Ti(C2H5)I3* dissociation to TiI3* + C2H5* on Al3Ti(110)-Al by rev-vdW-DF2 (remark: this method missed its lab check; the saddle has no imaginary mode on a rigid slab) → activation barrier from the adsorbed reactant 0.39 eV
reaction Ru(EtCp)* → Ru(cyclo[C(CH2CH2)CHCHCHCH])* + H* on Ru(10-11) by rev-vdW-DF2 (remark: this method missed its lab check) → activation barrier from the adsorbed reactant 0.61 eV
the reaction (EtCp)* → cyclo[C(CHCH3)CHCHCHCH]* + H* on Ir(211) by r²SCAN+rVV10//rev-vdW-DF2 (remark: the same calculation in rev-vdW-DF2 missed its lab check; the barrier may be too low, as DFT didn't follow the whole path) → activation barrier from the adsorbed reactant 0.42 eV
SiFCH3(a) → SiCH3(a) + F(a) on the Si-terminated (111) face of CoSi2 by RPBE//rev-vdW-DF2 → activation barrier from the adsorbed reactant 0.82 eV
CH2CHCC(ads) → CHCHCC(ads) + H(ads) on RhAl(110) with mixed Al/Rh termination by RPBE//rev-vdW-DF2 → activation barrier from the adsorbed reactant 0.76 eV
COOH(ads) → CO(ads) + OH(ads) on mixed-terminated (Al/Ir) IrAl(110) by r²SCAN+rVV10//rev-vdW-DF2 (remark: the same calculation in rev-vdW-DF2 missed its lab check) → activation barrier from the adsorbed reactant 0.84 eV
the reaction TiNF* → TiF* + N* on N/Ti-terminated TiN(100) by r²SCAN+rVV10//rev-vdW-DF2 (remark: the same calculation in rev-vdW-DF2 missed its lab check; the top lies below the separated reactants or products) → activation barrier from the adsorbed reactant 3.11 eV
CH2CC* → CHCC* + H* on Rh(211) by rev-vdW-DF2 (remark: this method missed its lab check) → activation barrier from the adsorbed reactant 0.96 eV